{"compound": "Sc4Pt2AgZn(11-20)", "space_group": "R-3m", "system": "9.3 Å film", "method": "AM05", "density of states within about 0.2 eV of the Fermi energy [states/eV per atom]": 0.835}
{"compound": "Cd4HgSeTe4", "space_group": "Imm2", "system": "(100) surface, 9.1 Å film", "method": "HSE12", "electron affinity (EA) [eV]": 3.8}